First-principles data

LaYPd6 (P4/mmm), neutral Y-on-Pd antisite (next to 8 Pd and 4 Y), 32-atom cell
functional: LAK
density of states within about 0.4 eV of the Fermi level: 0.240 states/eV per atom

iridium trioxide (IrO3) (R-3c)
functional: v2-sregTM
density of states within about 0.4 eV of the Fermi level: 0.546 states/eV per atom

Cs2TaBr6 (Fm-3m), neutral Ta interstitial, 36-atom cell
functional: rev-vdW-DF2
density of states within about 0.4 eV of the Fermi level: 0.655 states/eV per atom

Co2NiCuAl4 (Pmm2)
functional: PBEsol
density of states within about 0.4 eV of the Fermi level: 0.423 states/eV per atom